Computed values

monoclinic ZrO₂ in P2₁/c, No. 14, substitutional magnesium on the zirconium site complexed with substitutional chlorine on the oxygen site, charge 0, spin 1/2, on the O site with 3 Zr at a mean 2.09 Å, about C1 symmetry, nucleus: Zr with 7 O at 2.05 to 2.33 Å, 2.15 Å from the atom with the most spin
functional: DD-PBE0 on HSE06 geometries
remark: this charge is never the stable one; the isotropic part lacks core polarization
axial ⁹¹Zr hyperfine coupling b (A∥ = a + 2b): 0.49 MHz